Simulation summary

Within r²SCAN, Be$_{4}$As$_{2}$Te (I$\bar{4}$m2) is found to have an atomic volume of 17 Å^3/atom.

Within r²SCAN, CuGa$_{3}$P$_{2}$Se$_{2}$ (P$\bar{4}$m2) is found to have a mass density of 4.87 g cm⁻³, an energy relative to competing phases of 8 meV per atom and an E$_{coh}$ per atom of 3.57 eV per atom.

ZnCoS$_{2}$ (I$\bar{4}$2d) was studied in HSE06, where its calculated smallest direct band-gap energy E$_{g}$,dir equals 3.34 eV.

ZrTi$_{2}$ (C2/m) (start: r²SCAN) was studied in G0W0@r²SCAN, where its hot-electron lifetime at 2 eV (G0W0) equals 2.7 fs, its electron IMFP at 2 eV (G0W0) equals 0.7 nm, its τ$_{h}$ at 2 eV (G₀W₀) equals 2.8 fs, its G0W0 hole inelastic mean free path at 2 eV equals 0.7 nm and its electron IMFP at 5 eV (G0W0) equals 0.3 nm.

AlSiCN (P3m1) (temperature: 300) was studied in Boltzmann equation in the hybrid HSE06, where its κ$_{l}$,avg (HSE06, T = 300 K) equals 313.5 W/m·K, its phonon thermal conductivity κ$_{ph}$ in the direction where it is lowest, from the Boltzmann equation with HSE06 at room temperature equals 240.40 W/m·K, its κ$_{L}$ anisotropy (max/min) at room temperature from the HSE06 phonon BTE equals 1.46, its avg. phonon linewidth/frequency (300 K, BTE, HSE06) equals 0.19 % and its κ$_{C}$/(κ$_{P}$ + κ$_{C}$) at room temperature (phonon BTE, HSE06) equals 0.02 %.

HfPt$_{15}$In$_{2}$Sn$_{2}$ (P4/mmm) was studied in r²SCAN, where its elastic shear modulus equals 75 GPa and its Young modulus equals 203 GPa.

Within r²SCAN, NaMg$_{2}$AlSe$_{4}$ (Pmn2$_{1}$) is found to have an ε$_{s}$ of 7.

Mg$_{2}$ZnN$_{2}$ (I4/mmm) (temperature: 300, grain: 20) was studied in r²SCAN, where its phonon thermal conductivity κ$_{ph}$ in the direction where it is highest, from the Boltzmann equation with r2SCAN at room temperature equals 47.58 W/m·K, its direction-averaged phonon thermal conductivity of the isotopically pure crystal at room temperature from the Boltzmann transport equation with r2SCAN equals 54.58 W/m·K, its fractional four-phonon contribution to the inverse lifetime of heat-carrying phonons at room temperature from Boltzmann transport theory at the r2SCAN level equals 5.8 %, its phonon mean free path at 50% cumulative lattice thermal conductivity at room temperature (BTE, r2SCAN) equals 94.5 nm, its κ$_{ph}$,a (300 K, r2SCAN BTE) equals 47.58 W/m·K and its phonon thermal conductivity along b at room temperature from r²SCAN Boltzmann transport calculations equals 47.58 W/m·K.

Sc$_{3}$Zr$_{2}$N$_{4}$ (R$\bar{3}$m) was studied in r²SCAN, where its atomic volume equals 13 Å^3/atom.

Lu5Y5Ni4Pt4Cu2Pb2Sb8 (I-4) was studied in r²SCAN, where its magnetization M equals 0.0 μ_B/atom.

Within perturbation theory (r²SCAN), Na$_{4}$Sn$_{2}$Sb$_{2}$IBr (R3m) (temperature: 600, bands: hse06, carriers: electrons, doping: 19) is found to have an ion-clamped dielectric constant passed to AMSET of 7.9.

SiC (R$\bar{3}$) was studied in HSE06, on the structure from r²SCAN, where its high-frequency dielectric constant (HSE06) equals 4.92. In the lab, SiC (phase not stated) shows an electronic permittivity of 6.7 (table mostly at 300 K).

The (01-12) surface of RePt2 (P-3m1) was studied in r²SCAN+rVV10, where its work function equals 5.1 eV.

A (3 3 1) slab of ScHfAu$_{2}$ (Fm$\bar{3}$m) was studied in r²SCAN, where its γ$_{surf}$ equals 1.5 J m-2.

Within r²SCAN, CsHf$_{2}$Zr$_{4}$Si$_{3}$Te$_{6}$ (C2/m) is found to have an atomic volume of 32 Å^3/atom.

CuAu$_{3}$Ga$_{2}$Al$_{2}$Te$_{8}$ (P2/m) was studied in HSE06, where its calculated electronic band gap equals 1.3 eV.

Within HSE06, double perovskite Nd$_{2}$MgTiO$_{6}$ (remark: 4f levels left out) is found to have a calculated smallest direct band-gap energy E$_{g}$,dir of 5.13 eV.

MgAg$_{3}$Ga$_{2}$ (Pmmn) was studied in r²SCAN, where its heat of formation equals -0.1 eV per atom.

Ni$_{4}$GaGe$_{3}$ (Pmc2$_{1}$) was studied in Meep, on r²SCAN, where its wire-grid PER at 365 nm equals 25.7 dB and its transmittance of the wire-grid polariser at a wavelength of 365 nm equals 66 %.

Within r²SCAN0, PrLuTeO6 (I4) is found to have an atomic volume of 17 Å^3/atom.

Li$_{2}$In$_{3}$Ge$_{3}$ (Imm2) was studied in PBEsol, where its elastic shear modulus equals 26 GPa and its Young modulus equals 65 GPa.

CaAlAsO$_{4}$ (Ccc2) was studied in HSE06, where its calculated smallest direct band-gap energy E$_{g}$,dir equals 4.61 eV and its calculated energy gap including spin-orbit interaction equals 4.61 eV.

Mo3Si4 (I4/mmm) was studied in PBEsol, where its heat of formation equals -0.5 eV per atom.

Within r²SCAN's bands fitted to HSE06's (with spin-orbit coupling), delafossite CuRhO$_{2}$ (R$\bar{3}$m) (temperature: 600, bands: hse06, carriers: holes, doping: 21) is found to have an E$_{g}$ used (HSE06+SOC) of 2.26 eV.

Ni$_{2}$PdSn$_{4}$ (C2/m) was studied in r²SCAN, where its elastic shear modulus equals 49 GPa and its Young modulus equals 129 GPa.

NbVTe2Cl6O2F8 (Pm) was studied in r²SCAN, where its heat of formation equals -2.1 eV per atom.

Ag2MgTe2 (Fdd2) was studied in r²SCAN+rVV10, where its heat of formation equals -0.4 eV per atom.

A (0 0 1) slab of K$_{5}$Sr$_{2}$O$_{2}$ (I$\bar{4}$2m) was studied in r²SCAN, where its γ$_{surf}$ equals 0.0 J m-2.

Within r²SCAN, Sr$_{3}$Ga$_{2}$Ge$_{4}$ (P31m) is found to have an α²F-weighted log-average phonon energy from r2SCAN of 9.6 meV, a London magnetic penetration depth of the defect-free crystal from r2SCAN of 85 nm, a r2SCAN superconducting coherence length in the clean limit of 112 nm, a relative spread of the superconducting gap Δ$_{k}$ across the Fermi surface in r2SCAN of 70 % and a r2SCAN product λ⟨ω²⟩ of EPC constant and mean square phonon frequency of 101 meV².

Pd$_{2}$AuBe$_{3}$ (P$\bar{3}$m1) was studied in r²SCAN, where its heat of formation equals -0.4 eV per atom.

TaNbC$_{2}$ (R$\bar{3}$m) was studied in r²SCAN, where its mass density equals 11.06 g cm⁻³, its energy relative to competing phases equals 18 meV per atom, its E$_{coh}$ per atom equals 8.05 eV per atom and its DOS(E$_{F}$) equals 0.33 per eV per atom.

CoZn2Sn (P42/mnm) was studied in r²SCAN, where its heat of formation equals 0.1 eV per atom.